First-principles data

TPSS run on AlHf₂NbO₈ (space group I4̄, No. 82) (remark: doubtful: it includes the strain energy of another functional's geometry) finished: E_form = -3.15 eV per atom
GGA-PBEsol run on CdBeSSe (space group R3m) finished: E_form = -0.60 eV per atom